First-principles data

1. hafnium oxide(100) surface in Pca21, 7.8 Å film: PBEsol mean distance to the nearest neighbour 2.000 Å, distance between the film's outermost nuclei 7.311 Å, shortest distance between two atoms 1.969 Å
2. tetradymite (Bi2Te2S) in R-3m: r2SCAN mean electron effective mass 0.11 m_e
3. SnCuO2 in P4mm: PBE+D3(BJ) (remark: doubtful) lattice constant c 4.060 Å, mean spacing of the layers 4.060 Å
4. rock-salt TiC in Fm-3m, (110) surface, 9.2 Å film: PBE surface energy 3.59 J/m2; vs experiment: TiC (Fm-3m): mean surface energy 1.19 J/m² (polycrystal)
5. γ-silicon nitride in Fd-3m, Al incorporated on the Si sublattice (AlSi) (6-fold site), 1 in 12: PBE substitution energy 1.29 eV
6. TiTaSi4 in Amm2, neutral Ti vacancy, 30-atom cell, from the pure elements: PBEsol formation energy 2.04 eV
7. AlIn5P2As3Sb in P1: r2SCAN lattice constant a 6.996 Å, lattice constant b 7.375 Å, lattice constant c 7.376 Å
8. Y3Sc4InN8 in Pm, neutral Y-on-Sc antisite (YSc) (site 3 of 4), 32-atom cell: PBE mean outward shift of the defect site's first shell of neighbours 0.064 Å, largest shift of a host atom 0.089 Å
9. L12 TiZn3(111) surface, 11.1 Å film: PBE (remark: doubtful: it includes the strain energy of another functional's geometry) surface energy 1.40 J/m2
10. ordered Hf0.5Zr0.5O2 in P21/m, neutral Hf-on-Zr antisite (HfZr), 24-atom cell: HSE06@PBE calculated widest gap near the Fermi level 6.316 eV, calculated gap between filled and empty levels 6.316 eV
11. B8N7P in Pm, Si incorporated on the B sublattice (SiB) (site 6 of 8), 6.25% Si: PBE density of states within about 0.4 eV of the Fermi level 0.055 states/eV per atom
12. boron nitride, freestanding sheet: revPBE calculated band gap 4.54 eV
13. ordered Hf0.5Ti0.5SSe in Pm: RPBE (remark: doubtful: it includes the strain energy of another functional's geometry) formation energy -1.29 eV/atom
14. B1 rubidium chloride(001) surface, 19.6 Å film: LAK ionization energy 6.45 eV
15. Ta2Mo2CN3 in P3m1, neutral vacancy on the Mo sublattice (VMo) (site 1 of 2), 32-atom cell, from the pure elements: PBEsol formation energy 2.47 eV
16. Cd2Sn3O8 in C2/m: r2SCAN shortest distance between two atoms 2.040 Å